At the r2SCAN + spin-orbit coupling level, positive charge carriers (holes) in Ba3P14 in P2_1/c, No. 14 shows a highest power factor normalised by the relaxation time at 300 K of 7.7 ×10¹⁰ W/(m K² s), a highest power factor normalised by the relaxation time at 600 K of 11 ×10¹⁰ W/(m K² s) and a highest power factor normalised by the relaxation time at 900 K of 12 ×10¹⁰ W/(m K² s).